First-principles data

Task: estimate the r²SCAN+rVV10 result for the reaction Si2H6(g) + Cl* → SiH3* + SiH3Cl(g) (exchange with a surface group; the two bonds swap partners) at a surface Si atom that is rebonded to a step on Cl-terminated Si(001)-(2×1) stepped surface whose SB step edges are rebonded (4.73 nm² supercell) (remark: not checked against measurements; includes a rearrangement after desorption).
Answer: overall energy barrier including desorption (largest rise from any state to a later one) 2.30 eV

Q: What does HSE06-D3(BJ)//r²SCAN+rVV10 give for the reaction O-WF5* + NH3 → O-WF4(NH2)* + HF (co-reactant's ligand exchange; following O-H* + WF6 → O-WF5* + HF; the grafted W is bonded to one O of the surface) on silanol-terminated SiO2(101) in the α-cristobalite structure, αOH = 4.9 OH/nm² (single silanols only) (1.63 nm² supercell) (remark: r2SCAN+rVV10 missed its lab check on barriers; a higher saddle may lie on the way; a lower path may exist; other bonds change too)?
A: The overall energy barrier including desorption (largest rise from any state to a later one) is 1.12 eV.

Q: What does r²SCAN+rVV10 on rescaled rev-vdW-DF2 geometries give for C out-diffusion at the Mo(110) surface (1.8 at./nm² of C, subsurface-to-surface migration between the most stable sites, starting depth up to 2.15 Å)?
A: The overall classical barrier height (ZPE excluded) is 1.09 eV.